ZnInAl (P4/nmm)
functional: r2SCAN
remark: without LO-TO splitting
top zone-centre optical mode: 272 cm^-1

HfTiN2S (I4mm), -0.5% (001) biaxial strain
functional: HSE06
remark: without LO-TO splitting
top zone-centre optical mode: 692 cm^-1

VRh (Pm-3m)
functional: LDA
remark: without LO-TO splitting
top zone-centre optical mode: 143 cm^-1

Y2FeZnO6 (R-3), in the unit cell of La2FeZnO6
functional: MACE-MPA-0 (machine-learned potential)
remark: without LO-TO splitting
top zone-centre optical mode: 473 cm^-1

Ca2Os2Ge2C (C2/m)
functional: PBEsol
remark: doubtful: two programs disagree under PBEsol; without LO-TO splitting
top zone-centre optical mode: 946 cm^-1

Mg2Cd4SeTe5 (P3m1)
functional: PBEsol
remark: without LO-TO splitting
top zone-centre optical mode: 296 cm^-1

CaIn2SiGe (C2/m)
functional: PBEsol
remark: without LO-TO splitting
top zone-centre optical mode: 286 cm^-1

CaNiCuSi (P-6m2)
functional: PET-OMat-S (machine-learned potential)
remark: without LO-TO splitting
top zone-centre optical mode: 358 cm^-1

EuAgSF (P4/nmm)
functional: HSE12s
remark: without LO-TO splitting
top zone-centre optical mode: 314 cm^-1

strontium orthostannate (Sr2SnO4) (Cmce), -3% (100) biaxial strain
functional: r2SCAN
remark: without LO-TO splitting
top zone-centre optical mode: 792 cm^-1

Cu3Sn (P63/mmc), +1% (0001) biaxial strain
functional: PBEsol
remark: without LO-TO splitting
top zone-centre optical mode: 230 cm^-1

Ni2Ga2Al (P-3m1), ε_biax = +1% in the (0001) plane, all other strains zero
functional: PET-OMAD-S (machine-learned potential)
remark: without LO-TO splitting
top zone-centre optical mode: 339 cm^-1